Computed values

InBi2AgS5 in Cmc2_1, orthorhombic
functional: r²SCAN
inverse volume compressibility: 37.5 GPa